{"compound": "monoclinic PdGeS2Se", "space_group": "C2/m", "method": "DD-r2SCANH", "computed width of the largest electronic gap close to E_F [eV]": 2.086, "computed energy gap between occupied and unoccupied states [eV]": 2.086}